| Formula | Symmetry | System | experiment | Functional | Remark | Result |
|---|---|---|---|---|---|---|
| GdHgAsO | P4/nmm | - | - | DFT (r2SCAN) | - | maximum local spin moment 6.751 Bohr magnetons |
| KGdSSe | R3m | on the lattice of KLaSSe | - | PBEsol+U+SOC | - | maximum local spin moment 6.835 Bohr magnetons; largest absolute orbital contribution to an atom's magnetic moment 0.007 Bohr magnetons |
| Cd2CuC10N4O8H14Cl4 | P-1 | - | - | PBEsol+SOC | - | maximum local spin moment 0.593 Bohr magnetons; largest absolute orbital contribution to an atom's magnetic moment 0.066 Bohr magnetons |
| LaVO3 | Imma | - | LaVO3 (distorted perovskite): ordered moment 1.3 μB (for V, 4.2 K, neutron diffraction) | hybrid DFT (HSE06) | - | maximum local spin moment 1.823 Bohr magnetons |
| BaOsF6 | R-3m | - | - | r2SCAN+D3(BJ)-ATM | - | maximum local spin moment 1.209 Bohr magnetons |
| EuHCl | P4/nmm | - | - | DFT (r2SCAN) | - | maximum local spin moment 6.803 Bohr magnetons |
| Rb2CuCrCl6 | P-3m1 | spins parallel | - | DFT (r2SCAN) | - | maximum local spin moment 2.732 Bohr magnetons |
| K2MnCl4Br2 | I4/mmm | +2.4% uniaxial strain along [001] | - | N12 | - | maximum local spin moment 2.763 Bohr magnetons; magnetocrystalline anisotropy energy (positive for an easy axis) -0.044 meV/atom; MAE density (easy axis if positive) -0.256 MJ/m³; orbital magnetic moment μ_L of the most magnetic species -0.002 Bohr magnetons; energy relative to the unstrained structure 0.406 meV/atom; uniaxial stress σ (positive in tension) 0.312 GPa |
| Sr2NiSeO6 | I4/m | on the lattice of Sr2NiTeO6 | - | DFT-PBEsol | - | maximum local spin moment 1.482 Bohr magnetons |
| BaCr2As2O8 | P1 | - | - | PBE+U | - | maximum local spin moment 3.740 Bohr magnetons |
| praseodymium oxysulfide (Pr2O2S) | P-3m1 | +1.5% biaxial strain in the (11-20) plane | - | hybrid DFT (HSE06) | - | maximum local spin moment 1.892 Bohr magnetons |
| Rb3MnO4 | I-42m | on the lattice of K3MnO4 | - | DD-RSH-CAM | - | maximum local spin moment 2.499 Bohr magnetons |
| MnNiGe | P63/mmc | spins up-down-up-down | - | rVV10 | - | maximum local spin moment 2.892 Bohr magnetons; energy relative to the ferromagnetically initialized state 84.71 meV per Mn atom |
| Cs3FeO4 | I4/mmm | - | - | SCAN+rVV10 | - | maximum local spin moment 3.017 Bohr magnetons |
| C6H6Cl6FeO9Ru2 | P-1 | at 1 GPa | - | r2SCAN+rVV10 | - | maximum local spin moment 3.493 Bohr magnetons |
| iron tellurate (Fe2TeO6) | P42/mnm | - | ordered moment 4.19 μB (for Fe, 4.2 K) | HSEsol | - | maximum local spin moment 4.263 Bohr magnetons |
| C10H22MnN4O16P4 | P-1 | - | - | vdW-DF-C09 | - | maximum local spin moment 4.529 Bohr magnetons |
| KVSe2O8 | C2/m | on the lattice of KVS2O8 | - | hybrid DFT (HSE06) | - | maximum local spin moment 1.841 Bohr magnetons |
| K2V2Al2O7 | Cm | - | - | DFT (r2SCAN) | - | maximum local spin moment 1.760 Bohr magnetons |
| MnSnGe | I4mm | spins up-down-up-down | - | DFT (LDA) | - | maximum local spin moment 1.494 Bohr magnetons |
| Cr3As2O8 | P-1 | - | - | r2SCAN+rVV10 | not the ground state | maximum local spin moment 3.257 Bohr magnetons |
| V4Nb2MoWSe16 | Amm2 | - | - | r2SCAN+rVV10 | - | maximum local spin moment 1.129 Bohr magnetons |
| CoNi7Si2 | I4/mmm | - | - | DFT-PBEsol | not the ground state | maximum local spin moment 1.793 Bohr magnetons |
| Ba2UMnS6 | Fm-3m | +0.5% uniaxial strain along [110] | - | hybrid DFT (HSE06) | - | maximum local spin moment 4.221 Bohr magnetons |